Simulation summary

Task: estimate the DFT-LDA result for Li2FeNiO4 (I-4m2, #119).
Answer: a-axis length 3.923 Å and c lattice constant 8.024 Å

Task: estimate the r2SCAN+D3(BJ) result for Hg substituting for In in CdIn2SnO6 (P-3m1) (12.5% Hg).
Answer: a-axis length 3.561 Å, c lattice constant 12.27 Å, average distance from the dopant site to its 5 nearest neighbors 2.322 Å and relative change in mean atomic volume 1.039 %